Computed values

crystal	system	method	remark	result
amorphous HfO2 with 6.7 OH per nm²	reaction O-H* + HfCp2Cl2 → O-Hf(C5H5)2Cl* + HCl (HfCp2Cl2 = dichlorobis(cyclopentadienyl)hafnium) at a full inhibitor layer of butanethiol (bound by BuSH + OH* → C4H9S* + H2O; 3.3 per nm²), 1.19 nm² cell	r²SCAN+rVV10	not checked against measurements; from a constrained structure, not a true saddle; one patch of a glass that a learned potential made; the products lie above the transition state; the top may be a constrained point on the way into the layer	transition-state energy (relative to the separated reactants) 0.81 eV; shift of the transition-state energy by the inhibitor (inhibited less uninhibited surface, each at its best site) 1.36 eV
amorphous SiO2 with 4.1×10¹⁴ OH/cm²	reaction O-H* + Ru(EtCp)(NC4H4) → O-Ru(EtCp)* + pyrrole (Ru(EtCp)(NC4H4) = (ethylcyclopentadienyl)(pyrrolyl)ruthenium) at a full inhibitor layer of acetic acid (bound by AcOH + OH* → C2H3O2* + H2O; 3.4 per nm²), 1.45 nm² surface unit cell	rev-vdW-DF2//r²SCAN+rVV10	not checked against measurements; from a constrained structure, not a true saddle; one patch of a glass that a learned potential made; the slab has a lower form	transition-state energy (relative to the separated reactants) 1.73 eV; activation barrier (from the adsorbed state) 2.36 eV; shift of the transition-state energy by the inhibitor (inhibited less uninhibited surface, each at its best site) 2.14 eV
bare W(110)	reaction [C5H7O2]* + HfI4 → I* + [C5H7O2]HfI3* at a full inhibitor layer of acetylacetone (enol) (bound by Hacac → C5H7O2* + ½ H2; 2.7 per nm²), 1.48 nm² cell	optB88-vdW//r²SCAN+rVV10	not checked against measurements	transition-state energy (relative to the separated reactants) 0.87 eV; activation barrier (from the adsorbed state) 1.55 eV; reaction energy (from the separated reactants to the adsorbed products) -0.30 eV
a-Si3N4 slab terminated by NH2 (4.3 nm⁻²) and NH (4.3 nm⁻²)	reaction [C4H7O2]* + Ru(tmm)(CO)3 → [C4H7O2]Ru(tmm)(CO)2* + CO (Ru(tmm)(CO)3 = tricarbonyl(trimethylenemethane)ruthenium) at a full inhibitor layer of butanoic acid (bound by nPrCOOH + NH2* → C4H7O2* + NH3; 4.3 per nm²), less one molecule per cell,, 1.16 nm² surface unit cell	HSE06-D3(BJ)//r²SCAN+rVV10	not checked against measurements; an unconfirmed saddle; its edge-sharing tetrahedra may be unusually reactive; one patch of a glass that a learned potential made; the slab has a lower form	transition-state energy (relative to the separated reactants) 1.63 eV; activation barrier (from the adsorbed state) 2.24 eV
amorphous Al2O3 with 7.2×10¹⁴ OH/cm²	reaction [C6H6N]* + Mo(MeCp)(CO)2(NO) → [C6H6N]Mo(MeCp)(CO)(NO)* + CO (Mo(MeCp)(CO)2(NO) = dicarbonyl(methylcyclopentadienyl)(nitrosyl)molybdenum) at a full inhibitor layer of aniline (bound by aniline + OH* → C6H6N* + H2O; 4.5 per nm²), less one molecule per cell,, 1.11 nm² surface unit cell	ωB97M-V//r²SCAN+rVV10	not checked against measurements; an unconfirmed saddle; one patch of a glass that a learned potential made; the slab has a lower form	transition-state energy (relative to the separated reactants) 1.09 eV; activation barrier (from the adsorbed state) 1.81 eV
bare Cu(111)	reaction Ru(EtCp)2 → C14H17Ru* + H* (by C-H scission; Ru(EtCp)2 = bis(ethylcyclopentadienyl)ruthenium) at a full inhibitor layer of 2,2,6,6-tetramethyl-3,5-heptanedione (enol) (bound by Hthd → C11H19O2* + ½ H2; 1.3 per nm²), less one molecule per cell,, 1.48 nm² cell	rev-vdW-DF2//r²SCAN+rVV10	not checked against measurements; an unconfirmed saddle; the inhibitors move aside, over an unknown barrier	transition-state energy (relative to the separated reactants) 0.70 eV; activation barrier (from the adsorbed state) 1.70 eV; shift of the transition-state energy by the inhibitor (inhibited less uninhibited surface, each at its best site) 0.36 eV
bare Ru(0001)	reaction MoCl5 → MoCl4* + Cl* at a full inhibitor layer of butanal (bound by butanal → C4H7O* + ½ H2; 3.8 per nm²), less one molecule per cell,, 1.57 nm² cell	rev-vdW-DF2//r²SCAN+rVV10	not checked against measurements; from a constrained structure, not a true saddle; the inhibitors move aside, over an unknown barrier	transition-state energy (relative to the separated reactants) -3.45 eV; activation barrier (from the adsorbed state) 0.18 eV; shift of the transition-state energy by the inhibitor (inhibited less uninhibited surface, each at its best site) 1.63 eV
bare TiN(100)	reaction [C4H9S]* + MoOF4 → F* + [C4H9S]MoOF3* at a full inhibitor layer of butanethiol (bound by BuSH → C4H9S* + ½ H2; 5.6 per nm²), less one molecule per cell,, 1.78 nm² cell	optB88-vdW//r²SCAN+rVV10	not checked against measurements; from a constrained structure, not a true saddle; the reference layer relaxed to a lower form; the top may be a constrained point on the way into the layer	transition-state energy (relative to the separated reactants) -0.41 eV